Compound  Symmetry  System  Method  Result
Pt8Te  I4/mmm  (310) surface  r2SCAN+rVV10  E$_{surf}$ 1.43 J/m^2
molybdenum technetium carbide (MoTc$_2$C$_2$)  P6$_3$/mmc  (20-21) slab  r2SCAN  E$_{surf}$ 3.26 J/m^2
CuHgZnGaSeS$_3$  P1  -  r2SCAN  incompressibility 72 GPa
Mg$_2$TiON$_2$  P-3m1  -  r2SCAN  volume 9.6 Å³/atom
VOs3B8  P63/mmc  -  r2SCAN  phonon-limited resistivity at 300 K along the most conductive direction (r2SCAN) 5.13 μΩ cm; ρ$_{max}$/ρ$_{min}$ over crystal directions in r2SCAN 5.90; ρ$_{ph}$(77 K) from Ziman's formula with r2SCAN 0.95 μΩ cm; phonon-limited (1/ρ)(dρ/dT) at T = 300 K 0.453 % per K; Drude relaxation time at 300 K (r2SCAN) 22.5 fs; Drude plasma frequency calculated with r2SCAN 4.36 eV
ordered InSb$_{0.5}$P$_{0.5}$  I-42d  -  AMSET without the carriers' screening of phonons (r2SCAN's bands fitted to HSE06's, with spin-orbit coupling)  AMSET electron drift mobility at T = 300 K 6151 cm2/V·s; maximum n-type power factor at 300 K (AMSET) 8.1 μW/(cm K²); Seebeck coefficient calculated with AMSET at 300 K and an electron concentration of 10¹⁹ cm⁻³ -47 μV/K; peak dimensionless figure of merit for electron carriers at 300 K with an assumed phonon thermal conductivity κ$_{ph}$ 0.21; electron mobility μ$_e$ at 300 K along the second-highest-mobility axis (AMSET) 5882 cm2/V·s; inverse electron lifetime due to polar phonons in the impurity-free crystal at 300 K 4.7 per ps
half-Heusler HfIrSb  F-43m  temperature: 900, bands: hse06, carriers: holes, doping: 19  phonons at Γ and the response to a field (r2SCAN)  static dielectric constant used in AMSET 20.1; effective polar optical phonon energy 25 meV
lithium silver antimonide (Li$_5$AgSb$_2$)  P-4m2  -  r2SCAN  theoretical minimum direct band gap 1.20 eV
ordered Hf$_{0.125}$Zr$_{0.875}$N  Fm-3m  -  r2SCAN  logarithmic average phonon frequency ω$_{log}$ in r2SCAN 28.7 meV; clean-limit London penetration depth (r2SCAN) 33 nm; clean-limit coherence length (r2SCAN) 51 nm; r2SCAN superconducting gap anisotropy on the Fermi surface 46 %; λ⟨ω²⟩ (r2SCAN) 1212 meV²; clean-limit depairing current density 178 MA/cm²
MnAl12  Im-3  -  r2SCAN  magnetic moment per atom 0.00 Bohr magnetons per atom
Fe$_5$Ge$_2$Te$_2$  P-3m1  -  r2SCAN  volume 17.7 Å³/atom
alpha-samarium metaborate  -  -  Boltzmann equation in the hybrid HSE06  κ$_C$/(κ$_P$ + κ$_C$) at 300 K (phonon BTE, HSE06) 12.21 %; anisotropy factor κ$_{lat}$(max)/κ$_{lat}$(min) at T = 300 K from the BTE with the HSE06 hybrid functional 3.81; smallest eigenvalue of κ$_{lat}$ (HSE06, phonon BTE, T = 300 K) 1.93 W/(m K); average fractional linewidth Γ/ω at T = 300 K from the HSE06 phonon BTE 2.50 %; HSE06 lattice thermal conductivity κ$_{lat}$ at 300 K, averaged over x, y and z 3.9 W/(m K)
nickel boride (NiB$_{12}$)  R-3m  -  r2SCAN with the gap of HSE06, with independent particles  extinction coefficient κ of the film at a wavelength of 365 nm 1.07; real part of the film's complex refractive index at 365 nm 3.16
K2TaSbO6  Fm-3m  -  G0W0@r2SCAN, with spin-orbit coupling where it matters, averaged at 300 K, over all directions  mean effective mass of conduction electrons from one-shot GW 0.37 m_e
tantalum germanide (Ta$_3$Ge)  P4$_2$/n  -  r2SCAN  volume 17.2 Å³/atom
AsP  Cmc2$_1$  -  r2SCAN+D4  magnetic moment per atom 0.00 Bohr magnetons per atom